Simulation summary

DFT (r2SCAN) run on Ti6ZnSn [P-6m2] finished: G-modulus = 43 GPa, Young modulus = 115 GPa